DFT results

Calculations on one CO molecule on free-standing trigonal-prismatic (1H) monolayer MoS2 with a single-ring pore of three Mo and three S columns (at the physisorption minimum) with r²SCAN+rVV10 (remark: the molecule can also react with the sheet) yield a shortest interatomic distance between the molecule's oxygen and the sheet's sulfur of 3.47 Å, an O-C bond distance in the molecule of 1.136 Å, a maximum atomic displacement in the sheet of 0.02 Å, a total spin moment Ms of 0.00 μ_B, a maximum magnitude of an atomic moment opposed to the main moment, PAW-sphere integrated of 0.27 μ_B and a maximum local moment magnitude, PAW-sphere integrated of 0.44 μ_B.